Calculated properties

Task: estimate the DFT-r2SCAN result for NbHfN2 (No. 59).
Answer: mass density 11.05 g/cm^3, mean NN distance 2.192 Å, unit-cell edge length a 3.158 Å, unit-cell parameter b 4.472 Å, c 6.369 Å and average nearest-neighbor distance at the 6-coordinate Nb site 2.267 Å

Q: What does DFT (LDA) give for Sn3Pb3S4Se2 (No. 156) (remark: without LO-TO splitting)?
A: The ω_max(Γ) is 234 cm-1.

Q: What does DFT-r2SCAN give for ordered Hf0.75Zr0.25C (No. 47) (remark: without LO-TO splitting)?
A: The ω_max(Γ) is 669 cm-1.

Q: What does PBEsol+D3 give for Na3SeF (No. 221)?
A: The V/N is 18 A^3/atom.